Computed values

Within HSE06@PBE, a sheet of WS2 is found to have a CBM depth below vacuum of 3.4 eV.
A two-dimensional (2D) nanosheet of GeSb2SeTe3 was studied in r2SCAN (remark: doubtful), where its CBM depth below vacuum equals 4.6 eV.
Within PBEsol, a two-dimensional (2D) nanosheet of Pt3SSe5 (cell parameters taken from Sn3SSe5) (remark: doubtful) is found to have a CBM depth below vacuum of 4.6 eV.
A sheet of GeSb2Se2Te2 (+1.5% biaxial strain in its plane) was studied in RPBE (remark: doubtful), where its CBM depth below vacuum equals 5.3 eV.
Within LDA, a two-dimensional (2D) nanosheet of CdZnCl4 (ε_biax = +1.2% in plane) is found to have a CBM depth below vacuum of 4.0 eV.
Within r2SCAN, a sheet of Mo2Se3S (remark: doubtful) is found to have a CBM depth below vacuum of 4.3 eV.
A two-dimensional (2D) nanosheet of MgGeBr5Cl was studied in LDA, where its CBM depth below vacuum equals 5.8 eV.
Within PBEsol, a sheet of WSeTe (+1% biaxial strain in its plane) (remark: doubtful) is found to have a CBM depth below vacuum of 4.0 eV.
A two-dimensional (2D) nanosheet of InSbSTe2 (cell parameters taken from BiSbSTe2) was studied in PBE (remark: doubtful), where its CBM depth below vacuum equals 4.6 eV.
Within PBE+D3(BJ), a two-dimensional (2D) nanosheet of Sb2OTe2 is found to have a CBM depth below vacuum of 3.7 eV.
Within revTPSS, a sheet of Si2AsP (+4% biaxial strain in its plane) (remark: doubtful) is found to have a CBM depth below vacuum of 4.2 eV.
Within HSE03, a sheet of SnPtTe4 (+1.2% biaxial strain in its plane) is found to have a CBM depth below vacuum of 4.9 eV.